First-principles data

HSE06+D3 predicts that C$_{16}$H$_{4}$Cl$_{4}$N$_{4}$ in #2 (P = 1.5 GPa) has a calculated band gap of 2.3 eV.